Computed values

Crystal & Symmetry & Theory & Result \\
\hline
Tm6IrPt6Au & No. 148 & r²SCAN & density 15.61 g cm⁻³; N(E_F) 0.324 per eV per atom \\
LiCo2VO6 & No. 36 & r2SCAN+U & magnetic moment 0.00 μB per atom \\